Calculated properties

Compound  Case  Functional  Si-C distance at the transition state (a bond that the reaction forms) [Å]  O-C distance at the transition state (a bond that the reaction forms) [Å]  Silicon–oxygen separation in the transition state for the bond that breaks [Å]
α-cristobalite SiO2(101) with 4.9 F per nm²  etch step (*O)2SiF2 + CF2(g) → (*O)SiF2-CF2-*O (CF2 inserting into the Si-O back bond; once the site has reacted with 1 HF), 1.63 nm² cell  r²SCAN+rVV10  1.90  1.61  1.85